DFT results

compound & symmetry & system & theory & remark & result \\
\hline
N on O's site near the interface of SiO2 on the polar faces of GaN & - & 2.3 Å into the amorphous SiO2 from interface 1, the Ga face, (0001), of GaN against SiO2, at a site bonded to 2 Si & HISS & one site in one model; the same calculation in HSE06 missed its lab check & effective correlation energy U (negative for negative-U behavior), charge state 0 1.94 eV \\
adsorbate-free Al(111) & - & surface Al atom (bonded to 9 Al, and to W of the adsorbate; level with the adsorbate-free surface's top heavy atom) beside intact adsorbed WF6, 0.91 nm⁻² coverage & r²SCAN on r²SCAN+rVV10 geometries & partly dissociated, with a bond stretched by over 18%; at best metastable, as a reacted form is lower & ground-state Bader charge of Al 0.19 e; Bader charge of Al with the core hole (hole charge included) -1.43 e \\
reaction Al(N(CH3)2)3* → Al(N(CH3)2)2* + N(CH3)2* on Al-terminated θ-CuAl2(001) precovered with 6.6 I per nm² & - & cell cross-section 1.83 nm^2 & RPBE//rev-vdW-DF2 & the surface itself rearranges; only an estimate, as no saddle converged; it binds differently on the clean surface; further bonds break past the saddle & ΔΔE_TS (covered − clean, each vs. gas phase) 5.24 eV \\
a-Na2Si2O5 & - & one H2 molecule, at the minimum-energy site of one simulation cell, centre 2.32 Å from the closest atom of the guest-free glass, closest contact H···O = 2.33 Å & r²SCAN on r²SCAN+rVV10 geometries & not checked against measurements; a learned potential made the glass & solution energy E_sol (gas-phase reference, negative = bound) -0.05 eV \\
monoclinic InGaZnO4 & No. 10 & Zn_{Ga}–Li_{Zn} pair, Ga and Zn ordered in rows, charge +1, spin 3/2, about C1 symmetry, nucleus: O with 1 Ga at 1.93 Å and 2 Zn at 2.06 to 2.08 Å, 5.87 Å from the atom with the most spin & r²SCAN on HSE06 geometries & - & electric quadrupole interaction constant eQV_zz/h of O-17 -5.96 MHz; local spin population from Voronoi analysis 0.494 electrons \\
Mn interstitial in a-Al2O3 & - & cell average, taking the minimum-energy configuration from each cell & PBEsol on r²SCAN geometries & not checked against measurements; a learned potential made the glass; charge or spin leaves the guest in some cells & (+2/+1) level relative to the valence band maximum 2.77 eV \\
wurtzite AlN & No. 186 & Ge_{Al}–C_{N} pair, charge +1, spin 1/2, about Cs symmetry, nucleus: N with 4 Al at 1.86 to 1.91 Å, 3.15 Å from the atom with the most spin, mean of 2 alike & PBEsol on HSE06 geometries & - & ¹⁴N Fermi contact hyperfine constant 1.37 MHz; nitrogen-14 anisotropic hyperfine parameter (A∥ − a)/2 1.79 MHz; local spin population from Voronoi analysis 0.033 electrons \\
MoO2Cl2 on an initially clean (110) surface of GaP & - & associative (non-dissociative) adsorption at 0.80 nm⁻² & r²SCAN+rVV10 & - & net Bader charge of the adsorbate -0.46 e; adsorption-induced change in vacuum level, ΔE_vac 0.32 eV \\
NiI2 adsorbed on the (100) facet of NiAl with Al as the terminating layer & - & - & r²SCAN+rVV10//rev-vdW-DF2 & the same calculation in rev-vdW-DF2 missed its lab check on binding energies & harmonic Gibbs free energy of adsorption at 10 Pa and 200 °C -4.01 eV; harmonic Gibbs free energy of adsorption at 10 Pa and 300 °C -3.73 eV; harmonic Gibbs free energy of adsorption at 10 Pa and 400 °C -3.46 eV \\
BN cluster model B(NH2)(OH)–NHB(NH2)2 undergoing B–N bond cleavage by H3PO4 (aq) & - & 3 additional explicit water molecules, 1 M etchant, associative mechanism & ωB97M-V/SMD//B3LYP-D4 & this method missed its lab check & reactant-complex free energy at 25 °C, referenced to the free reactants 1.0 kJ/mol; G_rel of the B–O bond-forming, H-transfer transition state TS1 (25 °C, zero at separated reactants) 23.2 kJ/mol; free-energy difference at 25 °C (first intermediate, an adduct, minus separated reactants) -25.8 kJ/mol; ΔG‡ of TS2 (2 H transfers) measured from the separated reactants at 25 °C -0.8 kJ/mol; Gibbs free energy of the second intermediate (adduct) relative to the separated reactants at 25 °C -41.5 kJ/mol; ΔG(TS3, B–N cleavage) vs. separated reactants at 25 °C 7.1 kJ/mol \\
ferroelectric LiNbO3 & No. 161 & Sc_{Nb} center & DD-RSH-CAM & less sure for a partly filled d or f shell & (+2/+1) level relative to the valence band maximum 2.00 eV; (+2/+1) level's depth below the conduction band minimum 4.19 eV \\
amorphous HfO2/amorphous SiO2 stack sandwiched between TiN(001) electrodes with 1.7 additional oxygen atoms/nm² & - & O atom (bonded to 2 Si at 1.59 to 1.66 Å with an angle of 166°; 2.2 Å from the defect's centre; 4.0 Å into the amorphous SiO2 from the electrode's outer plane) at an O vacancy (2.0 Å into the amorphous SiO2 from the electrode's outer plane) in a stack & LAK ΔSCF on r²SCAN geometries & atoms' shifts narrowly missed their lab check; one small model of the interface; the stack has a lower, rebuilt form; the oxide's binding energies are probably too high & O 1s CEBE (zero at EF, scale calibrated to one measured line) 531.73 eV \\